DFT results

* CsCu₅TeSe₂ (space group #6): r2SCAN theoretical E_gap 0.0 eV
* Hf2Au (space group I4/mmm): r2SCAN theoretical E_gap 0.0 eV
* RbGaH2 (space group Pnma): HSE06 theoretical E_gap 1.9 eV
* Hf₃Mn₃BAs₂ (space group #189): r2SCAN theoretical E_gap 0.0 eV
* calcium palladium germanide (Ca₂Pd₃Ge) (space group #166): r2SCAN+rVV10 theoretical E_gap 0.0 eV
* CdBeSiSe4 (space group I-4): GW (G0W0 from r2SCAN) theoretical E_gap 3.1 eV
* Sr₃AlO₄F (space group #140): HSE06 theoretical E_gap 6.0 eV
* intermetallic BaPd₃Ga₂ (space group #191): r2SCAN theoretical E_gap 0.0 eV
* Y₂PBr₂ (space group #166): vdW-DF3-opt2 theoretical E_gap 0.0 eV
* Li₃SbS₄ (space group #215): HSE06 theoretical E_gap 3.8 eV
* copper technetium oxide (CuTcO₄) (space group #215): DD-r2SCANH with spin-orbit coupling theoretical E_gap 2.3 eV
* SnCl₂F₂ (space group #139): HSE06 theoretical E_gap 3.8 eV
* CsBS₂ (space group #187): HSE06 theoretical E_gap 3.0 eV
* magnesium rhodium germanide (Mg₂Rh₃Ge) (space group #164): PBEsol theoretical E_gap 0.0 eV
* dysprosium aluminum oxide (DyAlO₃) (space group #167): HSE06 (remark: 4f levels left out) theoretical E_gap 7.0 eV
* Sr3Sc2O5Cl2 (space group I4/mmm): r2SCAN+rVV10 theoretical E_gap 4.6 eV